| Compound | Symmetry | Case | Theory | Result |
|---|---|---|---|---|
| TiSi2 | Fddd | free-standing (001) slab, 1.07 nm thick,, slab of 5 atomic planes plus an ordered array of 5.1 oxygen adatoms per nm² on the upper face, indexed with a shortest and c longest | DFT (r2SCAN) | height of O above the film's highest atom 0.80 Å; shortest distance from adsorbed O to Si 1.77 Å |
| IrAl | Pm-3m | free-standing (110) slab, 0.64 nm thick,, 3-atomic-layer slab, ordered O adsorption on the top side at a coverage of 7.9 × 10¹⁴ atoms/cm² | DFT (r2SCAN) | height of O above the film's highest atom 0.87 Å; shortest distance from adsorbed O to Al 1.80 Å; shortest distance from adsorbed O to Ir 2.18 Å |
| NiSi | Pnma | free-standing (010) slab, 1.84 nm thick,, 11-atomic-layer slab, ordered O adsorption on the top side at a coverage of 3.5 × 10¹⁴ atoms/cm² | DFT (r2SCAN) | height of O above the film's highest atom 0.98 Å; shortest distance from adsorbed O to Si 1.71 Å |
| NbAs | I41md | free-standing 0.59 nm thick (001) film, 4 atomic layers, unlike faces with the top one Nb-terminated, with 8.3 O atoms/nm² adsorbed in an ordered layer on the top face | DFT (r2SCAN) | height of O above the film's highest atom 1.01 Å; shortest distance from adsorbed O to Nb 2.01 Å |
| RuAl | Pm-3m | free-standing (111) slab, 0.78 nm thick,, 9-atomic-layer slab, Al termination on both surfaces, ordered O overlayer adsorbed on the upper one at a coverage of 6.5 atoms/nm² | DFT (r2SCAN) | height of O above the film's highest atom 0.94 Å; shortest distance from adsorbed O to Al 1.73 Å; shortest distance from adsorbed O to Ru 1.95 Å |
| Ir | Fm-3m | free-standing (100) slab, 1.16 nm thick,, 6-atomic-layer slab, ordered O adsorption on the top side at a coverage of 6.7 × 10¹⁴ atoms/cm² | DFT (r2SCAN) | height of O above the film's highest atom 1.29 Å; shortest distance from adsorbed O to Ir 1.93 Å |
| Ta | Im-3m | free-standing (110) slab, 0.7 nm thick,, 3-atomic-layer slab, ordered O adsorption on the top side at a coverage of 6.5 × 10¹⁴ atoms/cm² | DFT (r2SCAN) | height of O above the film's highest atom 1.08 Å; shortest distance from adsorbed O to Ta 2.01 Å |
| Rh | Fm-3m | free-standing (100) slab, 1.14 nm thick,, 6-atomic-layer slab, ordered O adsorption on the top side at a coverage of 6.9 × 10¹⁴ atoms/cm² | DFT (r2SCAN) | height of O above the film's highest atom 1.01 Å; shortest distance from adsorbed O to Rh 2.15 Å |